First-principles data

Task: estimate the r2SCAN result for Rb3Fe2S4 in P21/m.
Answer: net magnetic moment 0.00 μB/atom